Calculations on InPd₆Hf (P4/mmm, #123) with AM05 yield a density of states within about 0.2 eV of the Fermi level of 0.409 states/eV per atom.

Calculations on LuAs2P (Pm) with MS2 yield a density of states within about 0.2 eV of the Fermi level of 0.048 states/eV per atom.

With WC, we obtain for hexagonal WC (P-6m2) (+2.4% uniaxial strain along [0001], other dimensions held) a density of states within about 0.2 eV of the Fermi level of 0.138 states/eV per atom.

Calculations on ordered CdSe₀.₈Te₀.₂ (C2/m, #12) with rev-vdW-DF2 yield a density of states within about 0.2 eV of the Fermi level of 0.270 states/eV per atom.

Calculations on ZnAuPd (I4mm, #107) (+1.5% biaxial strain in the (001) plane) with HSE12s yield a density of states within about 0.2 eV of the Fermi level of 0.281 states/eV per atom, a mean Fermi velocity of 10.30 10⁵ m/s, an energy relative to the unstrained cell of 1.821 meV/atom and a mean in-plane stress, positive in tension of 1.207 GPa.

With BEEF-vdW, we obtain for AlZnNi₃Ca (P2/m, #10) (-1.5% uniaxial strain along [100]) a density of states within about 0.2 eV of the Fermi level of 0.561 states/eV per atom, an energy relative to the unstrained cell of 1.365 meV/atom and a uniaxial stress, positive in tension of -1.901 GPa.

With DFT (r2SCAN), we obtain for Mo₃TiN₄ (P3̄m1, #164) (remark: doubtful: the average over energy may be far from the value at the Fermi level itself, and can even change the other way) a density of states within about 0.2 eV of the Fermi level of 0.413 states/eV per atom.

Calculations on SnGe₆C (P3m1, #156) with DFT (r2SCAN) yield a density of states within about 0.2 eV of the Fermi level of 0.158 states/eV per atom.

Calculations on Ga₃CuSc₂ (P3m1, #156) with SOGGA yield a density of states within about 0.2 eV of the Fermi level of 0.275 states/eV per atom.

With DFT (r2SCAN), we obtain for AuNiHfTi (P4mm, #99) (on the lattice of TiTaNiAu) a density of states within about 0.2 eV of the Fermi level of 0.586 states/eV per atom, a mean Fermi velocity of 3.629 10⁵ m/s, a Drude plasma energy (mean over directions) of 4.135 eV, a Drude plasma energy (in the basal plane) of 4.376 eV, a Drude plasma energy (along c) of 3.604 eV and a resistivity times mean free path, ρλ (mean over directions) of 12.51 10⁻¹⁶ Ω m².

With rSCAN, we obtain for YLaS₂ (R3m, #160) a density of states within about 0.2 eV of the Fermi level of 0.249 states/eV per atom and a mean Fermi velocity of 3.827 10⁵ m/s.

Calculations on RuNiIr (I4mm) with TM yield a density of states within about 0.2 eV of the Fermi level of 1.278 states/eV per atom and a mean Fermi velocity of 3.677 10⁵ m/s.

With hybrid DFT (HSE06), we obtain for NbRuCu4 (F-43m) a density of states within about 0.2 eV of the Fermi level of 0.428 states/eV per atom.

Calculations on Ca2AgIn (P4/mmm) with TPSS yield a density of states within about 0.2 eV of the Fermi level of 0.625 states/eV per atom.

Calculations on MnSnS4 (P2/m) (+1.5% shear strain between [010] and [001]) with r2SCAN+rVV10 yield a density of states within about 0.2 eV of the Fermi level of 0.045 states/eV per atom, a spin polarisation near the Fermi level of 34.18 %, a largest spin moment on one atom of 3.203 μB, an energy relative to the unstrained cell of 0.760 meV/atom and a shear stress of 0.785 GPa.

Calculations on WC-type TaN with r2SCAN+SOC yield a density of states within about 0.2 eV of the Fermi level of 0.028 states/eV per atom.

Calculations on Au (R-3m) with optPBE-vdW yield a density of states within about 0.2 eV of the Fermi level of 0.309 states/eV per atom.

With DFT (r2SCAN), we obtain for NiLaSb₂ (P4/nmm, #129) (+0.5% biaxial strain in the (110) plane) a density of states within about 0.2 eV of the Fermi level of 0.628 states/eV per atom, an energy relative to the unstrained cell of 0.461 meV/atom and a mean in-plane stress, positive in tension of 0.586 GPa.

With WC, we obtain for Heusler Fe₂MnSi (+0.8% biaxial strain in the (110) plane) a density of states within about 0.2 eV of the Fermi level of 0.996 states/eV per atom, a mean Fermi velocity of 1.321 10⁵ m/s, a spin polarisation near the Fermi level of 97.90 % and a largest spin moment on one atom of 2.340 μB.

Calculations on HfPd6Zn (P4/mmm) (-0.75% biaxial strain in the (001) plane) with WC yield a density of states within about 0.2 eV of the Fermi level of 0.795 states/eV per atom.

Calculations on IrMoV₂ (P4/mmm, #123) with HSE12s yield a density of states within about 0.2 eV of the Fermi level of 0.885 states/eV per atom and a mean Fermi velocity of 3.368 10⁵ m/s.

With r2SCAN+rVV10, we obtain for rhombohedral LaFeO3 (R-3c) (+1.2% biaxial strain in the (0001) plane) a density of states within about 0.2 eV of the Fermi level of 0.164 states/eV per atom, a spin polarisation near the Fermi level of -16.37 %, a largest spin moment on one atom of 4.050 μB, an energy relative to the unstrained cell of 3.386 meV/atom and a mean in-plane stress, positive in tension of 4.057 GPa. In the lab, unstrained LaFeO3 (Pnma) shows an ordered moment of 4.6 μB (for Fe).

Calculations on In3Au4Sn (Im-3m) with rev-vdW-DF2 yield a density of states within about 0.2 eV of the Fermi level of 0.384 states/eV per atom.

With r2SCAN+SOC, we obtain for Ir₂YB₂ (Fddd, #70) a density of states within about 0.2 eV of the Fermi level of 0.423 states/eV per atom.

With v2-sregTM, we obtain for ZnSiBi₂ (I4̄2d, #122) a density of states within about 0.2 eV of the Fermi level of 0.035 states/eV per atom.

With DFT (PBEsol), we obtain for CaF2-type FeSi₂ (+3.6% biaxial strain in the (001) plane) a density of states within about 0.2 eV of the Fermi level of 0.842 states/eV per atom, a mean Fermi velocity of 4.121 10⁵ m/s, an energy relative to the unstrained cell of 15.27 meV/atom and a mean in-plane stress, positive in tension of 6.410 GPa.

With DFT (PBEsol), we obtain for RuScSr₂O₆ (Fm3̄m, #225) (remark: not the ground state) a density of states within about 0.2 eV of the Fermi level of 0.326 states/eV per atom, a spin polarisation near the Fermi level of 24.81 %, a shear modulus (Hill average) of 89.37 GPa, a Young's modulus (Hill average) of 226.7 GPa, an elastic constant C11 of 320.1 GPa and an elastic constant C12 of 84.36 GPa.

With DFT (PBEsol), we obtain for HfAuAl (P63/mmc) (on the lattice of NbAuAl) a density of states within about 0.2 eV of the Fermi level of 0.722 states/eV per atom.

Calculations on GaMo₂C MAX phase (P6₃/mmc, #194) (+1% biaxial strain in the (0001) plane) with LDA (VWN) yield a density of states within about 0.2 eV of the Fermi level of 0.585 states/eV per atom.

Calculations on NbTiSi₃C₅ (P3m1, #156) with hybrid DFT (HSE06) yield a density of states within about 0.2 eV of the Fermi level of 0.296 states/eV per atom.

Calculations on Pt₂Ti₃Si (P4/mmm, #123) (on the lattice of Ti3Pt2Ga) with HSEsol yield a density of states within about 0.2 eV of the Fermi level of 0.599 states/eV per atom.

Calculations on Si3C (P3m1) (at 10 GPa) with GAM yield a density of states within about 0.2 eV of the Fermi level of 0.221 states/eV per atom, a mean Fermi velocity of 5.640 10⁵ m/s, a Drude plasma energy (mean over directions) of 3.902 eV, a Drude plasma energy (in the basal plane) of 4.335 eV, a Drude plasma energy (along c) of 2.843 eV and a resistivity times mean free path, ρλ (mean over directions) of 20.04 10⁻¹⁶ Ω m².